PBEsol on r2SCAN geometries run on added Mo atom in a-As2Se3, mean over cells' lowest sites (remark: not checked against measurements; a learned potential made the glass; the guest binds to a flaw of the glass in some cells; inside a band) finished: (4+/5+) thermodynamic transition level above the valence band edge = -0.66 eV, (2+/4+) thermodynamic transition level above the valence band edge = -0.35 eV
r2SCAN meta-GGA run on amorphous InGaZnO_x (In/Ga/Zn molar ratio 1/1/4), O atom (bonded to 1 In, 1 Ga and 2 Zn; 3.21 Å from the defect) at an O vacancy (charge 0; the missing O was bonded to 1 Ga and 2 Zn; nearest metals Ga at 1.5 Å, Zn at 1.7 Å, Zn at 2.2 Å, Zn at 3.1 Å and Zn at 3.2 Å) (remark: not checked against measurements; a learned potential made the glass; with the core hole its sign may differ) finished: O 1s XPS binding energy shift (initial-state approximation) referenced to the mean of all O sites in the defect-free film = 0.28 eV, O 1s binding energy shift in the initial-state approximation, relative to the same atom without the defect = -0.01 eV
DFT (PBEsol) run on β-Si3N4(0001) surface terminated with 6.0 NH2 and 6.0 NH per nm², band of the antisymmetric Si-N stretch of NH bonded to two Si (one mode per cell) at the reacting site after the step N-H* + Hf(NMe2)4 → N-Hf(NMe2)3* + HNMe2, 1.5 nm² cell (remark: not checked against measurements; the product may have lower forms) finished: IIR per cell (E ⊥ surface) = 4.7 km/mol
HSE06 hybrid DFT run on beta-SiC, Cu_{Si} defect, 3C polytype, charge -2, spin 1/2, about C1 symmetry, nucleus: C with 4 Si at 1.87 to 1.91 Å, 4.76 Å from the atom with the most spin, the higher in isotropic coupling's size of 2 such finished: smallest-magnitude principal component of the carbon-13 HFC tensor = 7.76 MHz, intermediate-magnitude principal value of the ¹³C hyperfine tensor = 7.78 MHz, ¹³C hyperfine tensor eigenvalue with the largest absolute value = 13.0 MHz, core-polarization contribution to the ¹³C isotropic hyperfine coupling constant = -1.66 MHz
DD-PBE0 on HSE06 geometries run on HfZrO4 in Pc, F_{O}–Y_{Hf}, polar orthorhombic phase, Hf and Zr in alternate (001) planes, charge -1, spin 1/2, on the O site with 1 Hf and 2 Zr at a mean 2.11 Å, about C1 symmetry, nucleus: Hf with 7 O at 2.05 to 2.25 Å, 3.23 Å from the atom with the most spin (remark: hardly checked against measurements for such a metal; this charge is never the stable one; the isotropic part lacks core polarization) finished: ¹⁷⁷Hf isotropic hyperfine parameter a_iso = -7.52 MHz, ¹⁷⁷Hf anisotropic hyperfine parameter b (A∥ = a + 2b) = 3.31 MHz
PBEsol ΔSCF on r2SCAN+rVV10 geometries run on clean (110) surface of molybdenum, O atom (bonded to C, and to 2 Mo of the surface; one of 2 alike) of intact adsorbed Cr(CO)6, coverage 0.89 per nm² (remark: not checked against measurements) finished: BE(O 1s) + Φ(adsorbate-free surface) − BE(O 1s, O bonded to C in Cr(CO)6 gas) = -3.65 eV
HISS run on N vacancy with added 2 H near the interface of pseudomorphic Al0.25Ga0.75N on GaN(0001), 1.6 Å into the GaN from interface 1, the Ga face, (0001), of GaN against Al0.25Ga0.75N (remark: one site in one model; a metastable level in HSE06; its depth differs with its charge; the same calculation in HSE06 missed its lab check) finished: energy of the +2/+1 transition level relative to the valence-band edge of GaN = 0.13 eV
r2SCAN+rVV10 run on clean Ge(100)-p(2×2) with buckled dimers, reaction SiCl4 → SiCl3* + Cl* (dissociative adsorption), 1.28 nm² cell (remark: this method missed its lab check on barriers) finished: activation energy from the adsorbed state = 0.43 eV, ΔETS with reactants at infinite separation as reference = 0.00 eV, reverse activation energy = 1.54 eV, max(Ej − Ei) over all states i and later states j of the reaction path = 0.43 eV
PBEsol on HSE06 geometries run on monoclinic HfO2, S_{O}–V_{O}, charge -1, spin 1/2, on the O site with 3 Hf at a mean 2.08 Å and the O site with 3 Hf at a mean 2.08 Å, about C1 symmetry, nucleus: Hf with 6 O at 2.04 to 2.31 Å and 1 S at 2.40 Å, 4.46 Å from the atom with the most spin (remark: this charge is never the stable one) finished: N↑ − N↓ in the atom's Voronoi cell = 0.019 electrons
ωB97M-V/SMD//B3LYP-D4 run on aqueous Ge–O cleavage of Ge(OH)3-OH by the HF/H3O⁺ pair, 3 further explicit waters, etchant at 1 mol/L, its parts already together, an alternative to the lowest path found, associative path (remark: this method missed its lab check) finished: Gibbs energy of activation at 25 °C taken as the largest increase from the reactants or any preceding minimum = 35.8 kJ/mol
HSE06 hybrid DFT run on interstitial O at the Σ3 (111)[1-10] symmetric tilt grain boundary in diamond-cubic Si, charge 0, one solute atom per 1.16 nm² (remark: not checked against measurements) finished: min E_seg vs. interstitial solute in bulk Si (E_seg < 0: segregation favored) = -0.03 eV
PBE0-D3(BJ)/SMD//B3LYP-D4 run on aqueous Si(OH)3-Cl + H2O reaction (Si–Cl cleavage assisted by HF), 3 further explicit waters, etchant at 1 mol/L, direct path with no adduct (remark: this method missed its lab check) finished: Gibbs free energy of the reactant complex relative to the separated reactants at 25 °C = 15.9 kJ/mol
ωB97X-D3(BJ) run on the product complex of the gas-phase protolysis Pt(MeCp)(CH3)3 + CH3SH → Pt(CH3S)(CH3)3 + MeCpH, singlet; MeCpH: 1-methylcyclopentadiene finished: distance between the Pt and C atoms whose bond is broken in the reaction = 2.51 Å, Mayer bond order of the Pt–C bond broken in the reaction = 0.49, distance between the H and S atoms whose bond is broken in the reaction = 4.80 Å, Mayer bond order of the H–S bond broken in the reaction = 0.00, Pt-S internuclear distance for the bond formed in going from reactants to products = 2.32 Å, MBO(Pt–S) for the bond formed during the reaction = 0.89
DFT (PBEsol) run on HfO2 in the tetragonal P42/nmc structure with Na replacing 6.25% of the cations, charge-balanced by vacancies on 4.69% of the O sites, stress-free, one quasi-random Hf30Na2O61 cell (remark: not checked against measurements; the tetragonal cell is distorted, and is tetragonal only on average) finished: shortest pseudocubic lattice parameter = 5.075 Å, pseudocubic lattice parameter bpc, with apc ≤ bpc ≤ cpc = 5.085 Å, largest pseudocubic lattice parameter = 5.115 Å
rev-vdW-DF2//r2SCAN+rVV10 run on CaF2(111) surface, reaction Ca* + F* + C2H6(g) → Ca(C2H5)* + HF(g) at a top Ca atom (originally bonded to 7 F), 1.52 nm² cell (remark: not checked against measurements) finished: reaction energy of ligand uptake = 3.30 eV
harmonic transition-state theory on RPBE//rev-vdW-DF2 run on loss of one H atom from adsorbed NH2 to the Al/Ru-terminated RuAl(110) surface, leaving NH* and H* finished: log10 of the rate constant of the forward reaction in s⁻¹ at 200 °C = 5.2, log10 of the rate constant of the forward reaction in s⁻¹ at 300 °C = 6.6, log10 of the rate constant of the forward reaction in s⁻¹ at 400 °C = 7.6, common logarithm of the rate constant of the back reaction in s⁻¹ per site, at 300 °C and unit coverages = 2.1